{"formula": "CaBiO2I", "sg": "Cmcm", "xc": "SevenNet-l3i5 (machine-learned potential)", "remark": "without LO-TO splitting", "highest optical phonon frequency at Γ [1/cm]": 520}
{"formula": "SrCaSn", "sg": "F-43m", "xc": "PET-OMAD-S (machine-learned potential)", "remark": "without LO-TO splitting", "highest optical phonon frequency at Γ [1/cm]": 145}
{"formula": "TiCo2NiSi2", "sg": "P21/m", "xc": "MACE-MPA-0 (machine-learned potential)", "remark": "without LO-TO splitting", "highest optical phonon frequency at Γ [1/cm]": 402}
{"formula": "BaSr2Ca4", "sg": "P3m1", "xc": "PET-MAD-S 1.6 (machine-learned potential)", "remark": "without LO-TO splitting", "highest optical phonon frequency at Γ [1/cm]": 142}
{"formula": "NiCu2Sn4", "sg": "R-3m", "xc": "PET-OMat-S (machine-learned potential)", "remark": "without LO-TO splitting", "highest optical phonon frequency at Γ [1/cm]": 227}
{"formula": "CePdSb", "sg": "P63/mmc", "xc": "PET-OMat-S (machine-learned potential)", "remark": "without LO-TO splitting", "highest optical phonon frequency at Γ [1/cm]": 187}
{"formula": "Rb2In2As2O", "sg": "C2/m", "xc": "PBEsol", "remark": "without LO-TO splitting", "highest optical phonon frequency at Γ [1/cm]": 563}
{"formula": "Mg3AuAg2", "sg": "P4/mmm", "xc": "PBEsol", "remark": "without LO-TO splitting", "highest optical phonon frequency at Γ [1/cm]": 269}
{"formula": "BaScZn2", "sg": "P4/mmm", "xc": "PBEsol", "remark": "without LO-TO splitting", "highest optical phonon frequency at Γ [1/cm]": 191}
{"formula": "Ni5Si", "sg": "P-62m", "xc": "SevenNet-0 (machine-learned potential)", "remark": "without LO-TO splitting", "highest optical phonon frequency at Γ [1/cm]": 314}
{"formula": "Sn2NiF6", "sg": "P-3", "xc": "SevenNet-0 (machine-learned potential)", "remark": "doubtful: it relaxed to a cell whose proportions differ from the given one's by over 8%; without LO-TO splitting", "highest optical phonon frequency at Γ [1/cm]": 348}
{"formula": "Ti2V3C4", "sg": "C2/m", "xc": "PBEsol", "remark": "without LO-TO splitting", "highest optical phonon frequency at Γ [1/cm]": 749}